{"formula": "MgCuAs", "sg": "P3m1", "case": "(11-20) surface plane, d_slab = 4.1 Å", "xc": "r2SCAN", "calculated lowest direct band-gap energy E_dir [eV]": 1.025}
{"formula": "ScSbTe", "sg": "I4/mmm", "case": "Br_Te defect, 1 in every 10 substituted", "xc": "PBEsol", "remark": "doubtful", "energy of substitution [eV]": -0.71}
{"formula": "Ca4Ag2ZnGa", "sg": "R-3m", "case": "(11-20) surface plane, d_slab = 5.1 Å", "xc": "r2SCAN", "E_vac − E_F [eV]": 2.87}
{"formula": "Cd5SSeTe3", "sg": "P1", "case": "Ga substituting for Cd (next to 1 S, 2 Se and 1 Te), 1 in 15", "xc": "HSE06", "calculated largest E_g near the Fermi energy [eV]": 0.796, "calculated energy separation between the highest filled and lowest empty states [eV]": 0.000}
{"formula": "TiAu2Cu", "sg": "P4/mmm", "case": "(110) surface plane, d_slab = 4.2 Å", "xc": "LDA+SOC", "E_vac − E_F [eV]": 4.83}
{"formula": "Ba4Sr5Ir", "sg": "I4/mmm", "xc": "HISS", "density of electronic states g(E) within roughly 0.4 eV on either side of the Fermi level [states/eV per atom]": 0.886}
{"formula": "Sc3Te2Se2", "sg": "C2/m", "case": "(110) surface plane, d_slab = 11.1 Å", "xc": "PBEsol", "E_vac − E_F [eV]": 4.26}
{"formula": "Cs2UO4 (cesium monouranate)", "sg": "I4/mmm", "case": "(100) surface plane, d_slab = 6.6 Å", "xc": "PBEsol+U", "surface energy γ [J m-2]": 0.49}